DFT results

## amorphous InGaZnO4 with a low mass density of 5.24 g cm⁻³, O atom (bonded to 1 In and 2 Ga; 3.15 Å from the defect) at an O vacancy holding one H (charge -1; as H on metal; the missing O was bonded to 2 Ga and 2 Zn; nearest metals Ga at 1.8 Å, Zn at 2.5 Å, Ga at 2.9 Å, In at 3.3 Å and Zn at 3.5 Å)
r²SCAN results
remark: not checked against measurements; a learned potential made the glass; it may ionize in a larger cell; metals trap two of the electrons, and in HSE06 such forms are almost never as stable as charge +1; includes a lasting rearrangement of the glass; without the cell's charged background, about 0.2 eV higher per unit of positive charge; with the core hole its sign may differ
initial-state O 1s binding-energy shift (relative to its element's mean in the defect-free film): 0.18 eV
initial-state O 1s binding-energy shift (relative to the same atom without the defect): -0.29 eV